First-principles data

CsGdS3Zn (Cmcm, orthorhombic) was studied in r2SCAN+rVV10, where its band centre from the valence band top (filled shells, Zn 3d) equals -6.04 eV, its electrons per atom (filled shells, S 3p) equals 5.0 and its band centre from the valence band top (filled shells, S 3p) equals -1.61 eV.

Cu4Ga4Mg3 (Immm, orthorhombic) was studied in r2SCAN, where its mean Bader charge (Mg) equals 1.58 e, its mean Bader charge (Cu) equals -0.94 e and its mean Bader charge (Ga) equals -0.24 e.